First-principles data

We ran HSE06+BSE on Cd2HfO4 (C2/m) and found that its n_BSE(589 nm) is 2.227.
When Sr2RuAlO6 (Fm-3m) is calculated with MACE-MPA-0 (machine-learned potential) (remark: not the ground state), the longitudinal sound velocity vl (polycrystalline) is 6.884 km s⁻¹, the S-wave velocity of the polycrystalline material is 3.820 km s⁻¹ and the θD^el is 556.6 K.
When MgCeSn (I4/mmm) is calculated with PBEsol, the crystal density is 5.964 g/cm3, the average nearest-neighbor distance is 3.110 Å, the lattice parameter a is 4.426 Å, the lattice parameter c is 16.10 Å and the ⟨dNN⟩ (Ce site, 9-fold coordination) is 3.323 Å.
When PtSO4 (I-4) is calculated with TM, the volume is 12 A^3/atom.
We ran r2SCAN on ScIrSn (F-43m) and found that its crystal density is 9.284 g/cm3, its average nearest-neighbor distance is 2.745 Å, its lattice parameter a is 6.338 Å and its ⟨dNN⟩ (Ir site, 8-fold coordination) is 2.745 Å.
When CoAlSb (F-43m) is calculated with HSE06, the density of electronic states g(E) within roughly 0.2 eV on either side of the Fermi level is 0.343 states/eV per atom and the Fermi velocity averaged over the Fermi surface is 8.394 10⁵ m/s.
When TaS2 (R-3m) (+4.5% shear strain between [11-20] and [1-100]) is calculated with r2SCAN+D3(BJ), the density of electronic states g(E) within roughly 0.2 eV on either side of the Fermi level is 0.493 states/eV per atom, the Fermi velocity averaged over the Fermi surface is 5.491 10⁵ m/s, the strain energy Es is 7.777 meV/atom and the stress in shear is 2.887 GPa.
When CsKOsO4 (I-4) (on the lattice of CsRbOsO4) is calculated with MACE-MPA-0 (machine-learned potential) (remark: without LO-TO splitting), the highest-frequency Γ mode without LO–TO splitting is 858 cm^-1.
We ran r2SCAN on MoP4 (C2/m) and found that its crystal density is 4.466 g/cm3, its average nearest-neighbor distance is 2.243 Å, its lattice parameter a is 10.06 Å, its b is 3.298 Å, its lattice parameter c is 5.200 Å and its β (conventional cell) is 108.7 deg.
We ran RS-DDH on TlNbOBr4 (C2) (at 2 GPa) and found that its calculated smallest direct gap is 2.166 eV.
When Au3GaAlSb5 (R3m) is calculated with HSE06, the density of electronic states g(E) within roughly 0.2 eV on either side of the Fermi level is 0.436 states/eV per atom.
When La2Zn3NiAl2 (P3m1) is calculated with PET-OMat-S (machine-learned potential), the formation energy per atom is -0.4 eV per atom.